When WS2 (tungsten disulphide) in P63/mmc, hexagonal (+1.5% [1-100] uniaxial strain) is calculated with LDA (remark: doubtful), the electron effective mass is 0.50 m_e.

We ran PBEsol on Zn3MgS2Se2 in P3m1, trigonal and found that its electron effective mass is 0.15 m_e.

When In2O3 in Pbcn (+1.5% biaxial strain in the (001) plane) is calculated with SCAN, the electron effective mass is 0.16 m_e. As measured, unstrained In2O3 (Ia-3) has an electron mass of 0.3 m_e (density-of-states).

We ran PBEsol on monoclinic HfO2 in P21/c (+4.5% biaxial strain in the (001) plane, other dimensions held) and found that its electron effective mass is 1.40 m_e.

When Ti2La3N3O4 in I-4m2, tetragonal (-1% [001] uniaxial strain) is calculated with PBE, the electron effective mass is 0.42 m_e.

We ran r2SCAN on KRbH4N2 in Pm, monoclinic (+0.75% [100] uniaxial strain) and found that its electron effective mass is 0.44 m_e.

When SnGeSi2O8 in C2/m, monoclinic is calculated with PBEsol, the electron effective mass is 0.30 m_e.

We ran r2SCAN on Cd4MgO5 in I-4m2, tetragonal and found that its electron effective mass is 0.13 m_e.

We ran PBE on double perovskite TiCa2SiO6 (biaxially strained by +4.5% in the (001) plane, cell otherwise fixed) and found that its electron effective mass is 1.18 m_e.

We ran PBE+D3 on Si2CO6 in C2 and found that its electron effective mass is 0.54 m_e.

When NbTaLi2O6 in R3, rhombohedral (+3.6% [0001] uniaxial strain) is calculated with LDA, the electron effective mass is 1.11 m_e.

We ran r2SCAN on YNbO4 in P-4m2 (at 12 GPa) (remark: doubtful) and found that its electron effective mass is 0.66 m_e.

We ran GLLB-SC on AlGa3O6 in Cm, monoclinic (+0.5% isotropic strain within the (100) plane) and found that its electron effective mass is 0.32 m_e.

When WMoS3Te in P3m1 (-3% biaxial strain in the (0001) plane) is calculated with LDA, the electron effective mass is 0.47 m_e.

We ran r2SCAN on Ga2Se3 (digallium triselenide) in P6122, hexagonal and found that its electron effective mass is 0.16 m_e.

We ran rev-vdW-DF2 on W3MoTe8 in Imm2, orthorhombic (-2.25% strain along the [001] axis, no transverse cell relaxation) (remark: doubtful) and found that its electron effective mass is 0.42 m_e.

We ran PBE on Sn3Pb4Te7 in C2/m, monoclinic (+1% [100] uniaxial strain) (remark: doubtful) and found that its electron effective mass is 0.13 m_e.

We ran r2SCAN on wurtzite GaAs in P63mc (-2.25% uniaxial strain along [11-20]) and found that its electron effective mass is 0.06 m_e. Experiment gives unstrained GaAs (zincblende, F-43m) an electron mass of 0.068 m_e (300 K).

When CuLiCl2 in R-3m, rhombohedral is calculated with r2SCAN+D3(BJ), the electron effective mass is 0.40 m_e.

When cubic PbHfO3 in Pm-3m is calculated with RPBE, the electron effective mass is 0.28 m_e.

We ran LDA (VWN) on TaLi2SbO6 in P4/m, tetragonal and found that its electron effective mass is 0.35 m_e.

We ran LDA on InZnScO4 in R3m, rhombohedral and found that its electron effective mass is 0.26 m_e.

We ran PBE+D3(BJ) on Sn3S4Se2 in Cm (-2.25% biaxial strain in the (001) plane, other dimensions held) (remark: doubtful) and found that its electron effective mass is 0.31 m_e.

We ran LDA on GaScN2 in P3m1, trigonal (+3.6% shear, axes [11-20] and [0001]) and found that its electron effective mass is 0.27 m_e.